According to DFT (PBE), T2-V5B2Si (+2% strain applied along the [110] axis) has an electronic DOS in a window of about ±0.4 eV centered on the Fermi energy of 0.466 states/eV per atom, an E_strained − E_unstrained of 5.420 meV/atom and a σ_uniaxial (tensile > 0) of 7.605 GPa.